Calculated properties

Calculations on C5H6N3NaO7(100) in P2_1/m, #11 (outermost layer 2 H, subsurface H2O4, from the bulk band edges) with HSE06 yield an electron affinity χ of 3.50 eV. With r2SCAN, we obtain for the (001) surface of PbZrO3 in Pbam (ending in 2 O over 2 Zr, from the bulk band edges) an electron affinity χ of 2.02 eV. With r2SCAN, we obtain for Nb2RuPdSn2(101) in I-42d, #122 (outermost layer a half-occupied layer of NbSn, subsurface Pd, from the bulk band edges) an electron affinity χ of 4.01 eV. Calculations on the (11-20) face of Al3O3(PO4) in R3m, #160 (outermost layer AlO, subsurface O, from the bulk band edges) with r2SCAN yield an electron affinity χ of 1.87 eV. Calculations on C13H10CdFNO5(011) in P-1, #2 (outermost layer O, subsurface 2 H, from the bulk band edges) with HSE06 yield an electron affinity χ of 2.98 eV. With r2SCAN, we obtain for the (001) face of barium pyrophosphate (Ba2P2O7) in Pnma, #62 (outermost layer Ba, subsurface 2 O, from the bulk band edges) an electron affinity χ of -0.19 eV. Calculations on the (110) face of magnesium heptaboride (MgB7) in Imma, #74 (outermost layer a half-occupied layer of Mg, subsurface 2 B, from the bulk band edges) with r2SCAN yield an electron affinity χ of 3.50 eV. With r2SCAN+rVV10, we obtain for cubic antiperovskite potassium auride oxide(110) (outermost layer a half-occupied layer of K, subsurface KAuO, from the bulk band edges) (remark: The ionisation energy lies outside the usual range, so it may be wrong) an electron affinity χ of 1.13 eV.